Calculated properties

[DFT (LDA)] Al7N5As2 (space group R3m) (remark: doubtful: it includes the strain energy of another functional's geometry): ΔEf = -1.24 eV atom⁻¹
[DFT (PBEsol)] Ga₂ZnIr₂Co₂Ru (space group P4mm): ΔEf = -0.10 eV atom⁻¹
[BEEF-vdW] As₉Se₄S₂ (space group P1̄) (remark: doubtful: it includes the strain energy of another functional's geometry): ΔEf = -0.01 eV atom⁻¹
[AM05] Au₂MgBaAs₂ (space group P3̄m1): ΔEf = -0.67 eV atom⁻¹